Task: estimate the r²SCAN result for LaYAgSn (F-43m).
Answer: energy of formation -0.57 eV per atom

Q: What does r²SCAN+rVV10 shifted to the HSE06 gap give for Fr2AsBr5 (No. 107)?
A: The refractive index at long wavelengths is 1.96, the electronic permittivity is 3.83, the refractive index at 589 nm is 2.05, the birefringence at long wavelengths is 0.196, the birefringence at 589 nm is 0.256 and the Abbe number is 13.

Task: estimate the r²SCAN result for tetragonal PtAlTaO<sub>6</sub> (P4<sub>2</sub>nm).
Answer: mean electron mass 0.59 electron masses

Task: estimate the r²SCAN result for monoclinic Ti<sub>2</sub>MoS<sub>4</sub> (C2/m).
Answer: states at the Fermi level per eV per atom of its element (Ti 3d) 0.73, states at the Fermi level per eV per atom of its element (Mo 4d) 0.54 and states at the Fermi level per eV per atom of its element (S 3p) 0.056

Q: What does r²SCAN+rVV10 give for C18H15NO3 (P-1)?
A: The electrons per atom (filled shells, C 2p) is 2.7, the band centre from the valence band top (filled shells, C 2p) is -4.71 eV, the electrons per atom (filled shells, H 1s) is 0.7, the band centre from the valence band top (filled shells, H 1s) is -5.02 eV, the electrons per atom (filled shells, O 2p) is 4.5 and the band centre from the valence band top (filled shells, O 2p) is -3.67 eV.

Task: estimate the r²SCAN result for rhombohedral Ti<sub>3</sub>Nb<sub>3</sub>Ir<sub>2</sub> (R32).
Answer: colour CIELAB (L*) 84, colour CIELAB (a*) -1, colour CIELAB (b*) 2 and colour CIELAB (C*) 2

Task: estimate the r²SCAN result for tetragonal Ni<sub>2</sub>Sc<sub>3</sub>B<sub>2</sub>N<sub>3</sub> (I4/mmm).
Answer: quadrupole coupling size (B) 1.52 MHz and highest NQR line (B) 0.761 MHz

Task: estimate the r²SCAN+rVV10 result for rhombohedral Cs<sub>2</sub>K<sub>2</sub>HgBi<sub>2</sub> (R-3m).
Answer: electron mass (in the ab plane) 0.31 m_e and electron mass (along c) 0.17 m_e

Task: estimate the r²SCAN result for cubic ScPtZn<sub>3</sub> (Pm-3m).
Answer: states at the Fermi level 0.49 per eV per atom

Q: What does r²SCAN give for orthorhombic HfIn<sub>2</sub> (Cmmm)?
A: The electrons per atom (filled shells, Hf 5d) is 3.2, the band centre from the Fermi level (filled shells, Hf 5d) is -2.12 eV, the electrons per atom (filled shells, In 5s) is 1.0, the band centre from the Fermi level (filled shells, In 5s) is -6.18 eV, the electrons per atom (filled shells, In 5p) is 2.1 and the band centre from the Fermi level (filled shells, In 5p) is -3.69 eV.

Task: estimate the r²SCAN+rVV10 result for cubic Cs<sub>2</sub>NaEuBr<sub>6</sub> (Fm-3m).
Answer: energy of formation -1.96 eV per atom

Task: estimate the r²SCAN result for tetragonal Ti<sub>2</sub>Pd<sub>2</sub>In (P4/mbm).
Answer: permittivity at 633 nm (ε1) -2.9 and permittivity at 633 nm (ε2) 27

Task: estimate the r²SCAN result for rhombohedral K<sub>2</sub>RuW<sub>3</sub>O<sub>12</sub> (R-3m).
Answer: cohesive energy with spin-orbit coupling 5.70 eV/atom

Q: What does r²SCAN+rVV10 give for monoclinic K<sub>2</sub>ZrTe<sub>3</sub> (P2<sub>1</sub>/c)?
A: The energy above hull is 10 meV/atom, the cohesive energy is 3.76 eV/atom, the density is 4.29 g/cm³ and the formation energy with spin-orbit coupling is -1.202 eV/atom.

Task: estimate the r²SCAN result for monoclinic MgPdGa<sub>6</sub> (C2/m).
Answer: colour CIELAB (L*) 91, colour CIELAB (a*) 0.00, colour CIELAB (b*) 0.00 and colour CIELAB (C*) 0.00

Q: What does r²SCAN give for hexagonal CaGa<sub>4</sub>Al (P6/mmm)?
A: The reflectance (450 nm) is 79 %, the reflectance (550 nm) is 74 %, the reflectance (633 nm) is 74 % and the reflectance (650 nm) is 73 %.

Task: estimate the HSE06 result for monoclinic Tl<sub>2</sub>WCl<sub>8</sub> (C2/m).
Answer: calculated band gap 0.39 eV

Task: estimate the r²SCAN result for orthorhombic Ca<sub>8</sub>Rh<sub>2</sub>Au<sub>3</sub> (Cmmm).
Answer: unscreened plasma energy of free electrons 2.71 eV, least unscreened plasma energy over polarisations 2.35 eV, lowest plasmon 10.59 eV, plasmonic quality −ε1/ε2 at 633 nm 0.63, sunlight absorbed by an opaque piece 39 % and daylight through a 10 nm film 39 %

Q: What does r²SCAN with spin–orbit coupling give for gamma′-Ni<sub>4</sub>N?
A: The orbital moments (spins along c, N) is 0.003 μB and the orbital moments (spins along a, N) is 0.002 μB.

Task: estimate the r²SCAN shifted to the HSE06 gap result for rhombohedral PbPu(BO<sub>3</sub>)<sub>2</sub> (R-3).
Answer: calculated onset above band gap 0.12 eV, onset of direct absorption at 10 per μm 3.98 eV, direct absorption at 589 nm 0.00 per μm and efficiency of an ideal solar cell 0.5 μm thick by direct absorption 7.1 %

Q: What does r²SCAN give for monoclinic La<sub>3</sub>Pd<sub>4</sub>Zn<sub>2</sub> (C2/m)?
A: The nearest neighbours (Pd–Zn) is 2.54 Å and the nearest neighbours (La–Pd) is 3.03 Å.

Q: What does r²SCAN give for orthorhombic Ti<sub>12</sub>Ga<sub>3</sub>Sn (Pmmm)?
A: The states at Fermi level with spin-orbit coupling is 1.03 per eV per atom.

Q: What does r²SCAN give for monoclinic CsSr(N<sub>3</sub>)<sub>3</sub> (C2/c)?
A: The mean electron mass is 1.90 electron masses.

Task: estimate the r²SCAN shifted to the HSE06 gap result for trigonal CsFeInH<sub>6</sub> (P312).
Answer: refractive index at long wavelengths 2.00, electronic permittivity 3.99, refractive index at 589 nm 2.07, birefringence at long wavelengths 0.181, birefringence at 589 nm 0.225 and Abbe number 16

Task: estimate the r²SCAN+rVV10 result for CsRb2Br3 (P-3m1).
Answer: field gradient Vzz (Cs) -3.03 ×10²¹ V/m², field gradient's asymmetry (Cs) 0.00, quadrupole coupling size (Cs) 0.252 MHz, highest NQR line (Cs) 0.054 MHz, field gradient Vzz (Rb) 0.57 ×10²¹ V/m² and field gradient's asymmetry (Rb) 0.00

Q: What does r²SCAN give for tetragonal HfZr<sub>2</sub>TiN (P4/mmm)?
A: The unscreened plasma energy of free electrons is 3.00 eV, the least unscreened plasma energy over polarisations is 2.92 eV, the lowest plasmon is 17.07 eV, the plasmonic quality −ε1/ε2 at 633 nm is 0.03, the sunlight absorbed by an opaque piece is 44 % and the daylight through a 10 nm film is 29 %.

Q: What does r²SCAN give for tetragonal CaMgAu (P4/nmm)?
A: The interband ε2 (0.5 eV) is 60, the interband ε2 (0.75 eV) is 22, the interband ε2 (1 eV) is 21, the interband ε2 (1.25 eV) is 23, the interband ε2 (1.5 eV) is 16 and the interband ε2 (2 eV) is 13.

Task: estimate the r²SCAN+rVV10 result for LaAc3S6 (R-3).
Answer: volume 32.5 Å³ per atom

Task: estimate the r²SCAN result for TlCuPaS3 (Cmcm).
Answer: volume 24.6 Å³ per atom

Q: What does r²SCAN+rVV10 give for trigonal Ge<sub>2</sub>S<sub>3</sub>I<sub>2</sub> (P-3)?
A: The mean Bader basin volume (Ge) is 13.7 Å³, the mean Bader basin volume (S) is 32.4 Å³ and the mean Bader basin volume (I) is 48.3 Å³.

Task: estimate the r²SCAN result for tetragonal MoPd<sub>5</sub>Zn<sub>4</sub> (P4/mmm).
Answer: shear modulus 74.4 GPa, Young's modulus 196 GPa, Poisson ratio 0.31, density 10.5 g/cm³, hydrostatic bulk modulus 176 GPa and universal anisotropy index 0.69

Q: What does r²SCAN+U shifted to the HSE06 gap give for monoclinic Li<sub>4</sub>CrPaO<sub>6</sub> (C2)?
A: The onset of direct absorption at 1 per μm is 4.83 eV, the calculated onset above band gap is 0.14 eV, the onset of direct absorption at 10 per μm is 5.94 eV, the direct absorption at 589 nm is 0.00 per μm and the efficiency of an ideal solar cell 0.5 μm thick by direct absorption is 0.0 %.